Calculated properties

With ωB97M-V//r2SCAN+rVV10, we obtain for the etch step (*O)2SiF2 + HF(g) + H2O(g) → (*O)SiF3 + *OH + H2O(g) (HF breaking the Si-O back bond, with H2O as the proton's relay) on OH-covered SiO2 (0001) surface (α-quartz model) with 9.7 silanediol-type hydroxyls per nm², counted as OH (1.44 nm² slab cell) (remark: not checked against measurements) a combined adsorption energy of the two reactant molecules before reaction (negative = exothermic) of -1.20 eV, an energy of reaction between the separated reactants and the separated products of -0.02 eV, an energy of the separated products relative to the separated reactants, at the most favourable site found of -0.37 eV and a reaction energy with products still adsorbed, relative to the separated reactants of -0.58 eV.